PET-OMat-S+D3(BJ) (machine-learned potential) run on PdRb₂H₆ [Fm-3m, no. 225], +1.6% uniaxial strain along [110], other dimensions held finished: energy relative to the unstrained cell = 0.338 meV/atom, uniaxial stress, positive in tension = 0.403 GPa
DFT-r2SCAN run on PdRb₂F₃Cl [Amm2, no. 38], +4.5% shear strain between [001] and [010] finished: energy relative to the unstrained cell = 1.895 meV/atom, shear stress = 0.602 GPa
DFT-PBEsol run on InGa6As5Sb2 [Imm2], +2% biaxial strain in the (001) plane finished: energy relative to the unstrained cell = 5.698 meV/atom, mean in-plane stress, positive in tension = 1.777 GPa
optPBE-vdW run on Sn₂Ti₂Te₃SSe₄ [P1, no. 1], +2.4% shear strain between [010] and [001] finished: energy relative to the unstrained cell = 0.586 meV/atom, shear stress = 0.239 GPa
Stillinger-Weber (force field) run on Zn₄SSe₃ [Cm, no. 8], -1% biaxial strain in the (001) plane finished: energy relative to the unstrained cell = 1.582 meV/atom, mean in-plane stress, positive in tension = -1.162 GPa
DFT-PBEsol run on NaCl-type BaTe, +3% biaxial strain in the (110) plane finished: energy relative to the unstrained cell = 12.81 meV/atom, mean in-plane stress, positive in tension = 1.611 GPa
DFT (LDA) run on Ca₂SrSSe₂ [Immm, no. 71], -1.2% biaxial strain in the (001) plane finished: energy relative to the unstrained cell = 2.723 meV/atom, mean in-plane stress, positive in tension = -1.475 GPa
DFT-PBEsol run on antiperovskite InTi₃N, +4.5% uniaxial strain along [001], other dimensions held finished: energy relative to the unstrained cell = 13.40 meV/atom, uniaxial stress, positive in tension = 7.107 GPa
DFT-r2SCAN run on In₃Ru [P4₂/mnm, no. 136], +1% biaxial strain in the (110) plane finished: energy relative to the unstrained cell = 2.438 meV/atom, mean in-plane stress, positive in tension = 1.712 GPa
DFT-r2SCAN run on AlGa₂N₂P [Imm2, no. 44], +1.5% biaxial strain in the (100) plane, other dimensions held finished: energy relative to the unstrained cell = 6.942 meV/atom, mean in-plane stress, positive in tension = 5.360 GPa
DFT-PBEsol run on TiGeSi₂O₈ [Immm, no. 71], -0.8% biaxial strain in the (001) plane finished: energy relative to the unstrained cell = 2.788 meV/atom, mean in-plane stress, positive in tension = -6.402 GPa
optB86b-vdW run on BeCN₂ [I-4m2, no. 119], +3% biaxial strain in the (001) plane finished: energy relative to the unstrained cell = 9.007 meV/atom, mean in-plane stress, positive in tension = 5.015 GPa
DFT-PBEsol run on MgCdZn2S4 [P-42m], +2% biaxial strain in the (001) plane finished: energy relative to the unstrained cell = 3.474 meV/atom, mean in-plane stress, positive in tension = 1.280 GPa
vdW-DF2 run on AgLaOSe [P4/nmm, no. 129], +2% uniaxial strain along [001], other dimensions held finished: energy relative to the unstrained cell = 1.932 meV/atom, uniaxial stress, positive in tension = 1.452 GPa
DFT-r2SCAN run on AlBP₂ [P-4m2, no. 115], -0.5% biaxial strain in the (001) plane finished: energy relative to the unstrained cell = 0.579 meV/atom, mean in-plane stress, positive in tension = -1.118 GPa
MEAM (force field) run on B2 CuPd [Pm-3m, no. 221], -1% biaxial strain in the (111) plane finished: energy relative to the unstrained cell = 2.376 meV/atom, mean in-plane stress, positive in tension = -3.006 GPa
DFT-r2SCAN run on Zn₂Cd₂MgO₅ [R3m, no. 160], +2% biaxial strain in the (10-10) plane finished: energy relative to the unstrained cell = 5.562 meV/atom, mean in-plane stress, positive in tension = 3.331 GPa
MACE-MPA-0 (machine-learned potential) run on Cd2Zn3S2Se3 [Imm2], -1.5% uniaxial strain along [010] finished: energy relative to the unstrained cell = 1.029 meV/atom, uniaxial stress, positive in tension = -0.902 GPa
DFT-PBEsol run on GaIn₄AsSb₄ [Imm2, no. 44], +1.2% biaxial strain in the (001) plane finished: energy relative to the unstrained cell = 1.774 meV/atom, mean in-plane stress, positive in tension = 0.724 GPa
GFN1-xTB (tight binding) run on SnPb₃SeTe₃ [P4/mmm, no. 123], +1% biaxial strain in the (001) plane finished: energy relative to the unstrained cell = 5.378 meV/atom, mean in-plane stress, positive in tension = 3.000 GPa
DFT-PBEsol run on CaTe [P6₃/mmc, no. 194], +1.5% uniaxial strain along [1-100] finished: energy relative to the unstrained cell = 1.095 meV/atom, uniaxial stress, positive in tension = 0.772 GPa
DFT-r2SCAN run on In4Al2AsSb5 [P3m1], +2% biaxial strain in the (0001) plane, other dimensions held finished: energy relative to the unstrained cell = 9.054 meV/atom, mean in-plane stress, positive in tension = 2.155 GPa
PET-OMAD-S (machine-learned potential) run on ScRbTe₂ [P6₃/mmc, no. 194], +0.8% biaxial strain in the (0001) plane finished: energy relative to the unstrained cell = 0.751 meV/atom, mean in-plane stress, positive in tension = 0.454 GPa
PET-OMat-S (machine-learned potential) run on ferroelectric NbLiO₃ [R3c, no. 161], +0.5% biaxial strain in the (11-20) plane finished: energy relative to the unstrained cell = 0.321 meV/atom, mean in-plane stress, positive in tension = 0.997 GPa
EAM (force field) run on Ni₅Zr [Cmmm, no. 65], +0.8% uniaxial strain along [010] finished: energy relative to the unstrained cell = 0.214 meV/atom, uniaxial stress, positive in tension = 0.711 GPa
EAM (force field) run on CoNiCuAl3 [P3m1], +0.8% biaxial strain in the (11-20) plane finished: energy relative to the unstrained cell = 0.742 meV/atom, mean in-plane stress, positive in tension = 1.081 GPa
DFT-r2SCAN run on AlSr₂O₃H [I4mm, no. 107], -1.5% biaxial strain in the (110) plane finished: energy relative to the unstrained cell = 4.703 meV/atom, mean in-plane stress, positive in tension = -4.016 GPa
PET-OMAD-S+D3(BJ) (machine-learned potential) run on YNbO4 [I41/amd], +3% shear strain between [100] and [001] finished: energy relative to the unstrained cell = 1.233 meV/atom, shear stress = 0.901 GPa
Stillinger-Weber (force field) run on ZnCd4SSe4 [Imm2], +1.5% shear strain between [100] and [010] finished: energy relative to the unstrained cell = 0.496 meV/atom, shear stress = 0.407 GPa
r²SCAN+D3(BJ) run on PtN₂O₂ [R-3m, no. 166], +1.5% biaxial strain in the (0001) plane finished: energy relative to the unstrained cell = 4.368 meV/atom, mean in-plane stress, positive in tension = 3.742 GPa
DFT-r2SCAN run on Ga₂In₂PSb₃ [P3m1, no. 156], +1.6% uniaxial strain along [0001], other dimensions held finished: energy relative to the unstrained cell = 2.648 meV/atom, uniaxial stress, positive in tension = 1.759 GPa
HISS run on L12 Pd₃V, +1.5% uniaxial strain along [111] (remark: not the ground state; doubtful) finished: energy relative to the unstrained cell = 2.131 meV/atom, uniaxial stress, positive in tension = 2.908 GPa